Task: estimate the HSE result for antimony at the tin position in Sn3Ca4GeN8 (R-3m) (1 of 6 replaced) (remark: doubtful: it includes the strain energy of another functional's geometry).
Answer: substitutional energy 2.2 eV